## Al1 Fe2 V1 (Fm-3m, #225), absolute temperature 300 K
r²SCAN results
ω at 50% κph accumulation (100 nm grains): 217 cm⁻¹
ω at 90% κph accumulation (100 nm grains): 309 cm⁻¹